Calculated properties

Compound & Case & Functional & Remark & Core-level S 2p3/2 binding-energy shift (relative to S bonded to C in gaseous COS) [eV] \\
\hline
OH/H-terminated Si(100)-(2×1) (one of each per dimer, all OH on the same side of the dimer row) & S atom (in COS; bonded to C) of reacted COS (inserted into a surface Si-Si bond), coverage 0.85 per nm² & HSE06 ΔSCF on r²SCAN+rVV10 geometries & not checked against measurements; the surface is metastable, as it has a lower form; other products may be lower; less sure, as electrons probably drifted into a level that the hole pulls down & -4.43 \\